Calculated properties

In3Ga2N4As (space group R3m)
functional: r2SCAN
remark: without LO-TO splitting
highest phonon wavenumber at q = 0 (without LO–TO splitting): 658 cm⁻¹

Hf4CuGa (space group I422), on the lattice of Ta4CuGa
functional: MACE-MPA-0 (machine-learned potential)
remark: without LO-TO splitting
highest phonon wavenumber at q = 0 (without LO–TO splitting): 282 cm⁻¹

FeIr4 (space group R-3m)
functional: HSE06
heat of formation: -0.06 eV/atom

NaGeSb (space group R3m)
functional: PBEsol
heat of formation: -0.18 eV/atom

Cu2HgBrCl2I (space group P1), +0.8% biaxial strain in the (001) plane
functional: r2SCAN
calculated Eg^dir: 0.442 eV

CsLuS2O8 (space group P-3m1)
functional: r2SCAN
heat of formation: -2.26 eV/atom

Ti6N (space group P-31m), +1% biaxial strain in the (0001) plane
functional: WC
DOS near EF (about ±0.2 eV): 0.917 states/eV per atom

10H-ZnS (space group P63mc), -1.6% biaxial strain in the (0001) plane
functional: PBEsol
low-frequency dielectric constant: 8.8
expt.: unstrained ZnS (phase not stated): static permittivity 8.6